Calculated properties

We ran PBEsol+DMFT on intermetallic RhCo (space group I4₁/amd, #141) and found that its max. long-lived d moment (PM state) is 0.975 μ_B, its max. d-shell μ_inst is 1.730 μ_B and its quasiparticle mass enhancement is 2.271.
We ran HSE06 on a (110) slab of Br₆Cs₂Ge (space group Fm3̄m, #225) (3.8 Å film) and found that its avg. NN distance r_NN is 2.745 Å, its geometric slab thickness excluding atomic radii is 3.549 Å and its minimum nearest-neighbour distance is 2.494 Å.
When As₂Ga₆PSb₃ (space group Cm, #8) is calculated with HSE06, the calculated width of the largest electronic gap close to E_F is 0.663 eV and the calculated energy gap between occupied and unoccupied states is 0.663 eV.
We ran PBEsol on cotunnite-type MnF2 (space group Pnma) (remark: not the ground state) and found that its heat of formation is -2.16 eV atom⁻¹. As measured, MnF2 (P42/mnm) has a formation enthalpy of -189 kcal/mol, or -2.73 eV/atom (single crystal, 298 K).
When a neutral Al antisite on the Au site (Al(Au)) in gold aluminum sulfide (AuAlS₂) (space group P2/c, #13) (32-atom cell, from the pure elements) is calculated with HSE06 (remark: doubtful: it includes the strain energy of another functional's geometry), the formation energy is 0.70 eV.
We ran PBEsol on a neutral Ta vacancy (V(Ta)) (site 2 of 2) in lanthanum aluminum tantalum oxide (LaAlTa₂O₈) (space group Cm, #8) (48-atom cell, from the pure elements) and found that its formation energy is 13.43 eV.
We ran PBEsol+DMFT on intermetallic MnNi₆Zn (space group P4/mmm, #123) and found that its max. long-lived d moment (PM state) is 3.377 μ_B and its max. d-shell μ_inst is 3.578 μ_B.
When BrO₂SrTl (space group P2₁/m, #11) is calculated with HSE06, the calculated lowest direct bandgap is 3.745 eV.
We ran r2SCAN on hafnium iron telluride (Hf₆FeTe₂) (space group P31m, #157) and found that its a-axis lattice constant is 7.716 Å and its c-axis length is 3.531 Å.
When hafnium telluride (Hf₃Te₂) (space group I4/mmm, #139) is calculated with LDA+U+SOC, the density of electronic states g(E) within roughly 0.4 eV on either side of the Fermi level is 0.710 states/eV per atom.
When intermetallic Co₄Cu₃ (space group R3̄m, #166) is calculated with PET-OMat-S (machine-learned potential), the bulk modulus B_0 is 170 GPa.
When intermetallic TaNbNi₂ (space group Imma, #74) is calculated with MACE-MPA-0 (machine-learned potential), the heat of formation is -0.18 eV atom⁻¹.
We ran r2SCAN on a (112̄0) slab of AsHfPZr (space group R3m, #160) (3.7 Å film) and found that its avg. NN distance r_NN is 2.499 Å, its geometric slab thickness excluding atomic radii is 2.620 Å and its minimum nearest-neighbour distance is 2.452 Å.
When AsO₈Sc₂V (space group I4̄m2, #119) is calculated with PBEsol, the mean atomic volume is 11.6 Å³/atom.
We ran HSE06 on a (112̄0) slab of cesium gold fluoride (CsAuF₆) (space group R3̄m, #166) (16.1 Å film) and found that its calculated lowest direct bandgap is 4.647 eV.
We ran PBEsol on Bi substituting for Te (site 5 of 7) in Be3Zn4Te7 (space group R3m) (14.3% Bi) and found that its calculated width of the largest electronic gap close to E_F is 0.530 eV and its calculated energy gap between occupied and unoccupied states is 0.000 eV.